Computed values

r²SCAN gives ZrAuGe2 (P4/mmm) a ⟨v_F⟩ of 6.670 10⁵ m/s.
PBEsol gives CaAuAs (P63mc) a length of lattice vector a of 4.386 Å, a cell length c of 7.815 Å, a D_calc of 7.958 g/cm³ and an average nearest-neighbor distance ⟨d_NN⟩ of 2.735 Å.
r²SCAN predicts that ZrNb (Imma) has a length of lattice vector a of 4.842 Å, a length of lattice vector b of 4.865 Å, a cell length c of 6.850 Å, a D_calc of 7.579 g/cm³, an average nearest-neighbor distance ⟨d_NN⟩ of 2.964 Å and an average distance d_avg from Zr to the 8 nearest atoms of 2.970 Å.
PBEsol gives silver dithionate (P21/m) a K_0 of 51 GPa.
PBEsol gives Ba2ZrFeO6 (Fm-3m) a DOS near E_F (about ±0.2 eV) of 0.385 states/eV per atom, an electron spin polarization in an energy window around E_F of -99.90 % and a largest atomic spin magnetic moment of 1.619 μB.
PBEsol gives Ag8SF6 (R-3) (+1.5% biaxial strain in the (10-10) plane) a strain energy of 0.700 meV atom⁻¹ and an average in-plane normal stress (+ tensile, − compressive) of 0.463 GPa.
PBEsol gives PtNiCu2 (P4/mmm) a C33 of 262.8 GPa, a C44 of 103.1 GPa, a direction-averaged ω_p of 5.979 eV, an ab-plane unscreened plasma frequency of 6.328 eV, a ħω_p,c of 5.209 eV and a ρ_0λ averaged over transport directions of 6.706 10⁻¹⁶ Ω m².
LDA predicts that MgCd2S3 (P-3m1) (-1% biaxial strain in the (0001) plane) has a calculated E_g (direct) of 1.213 eV.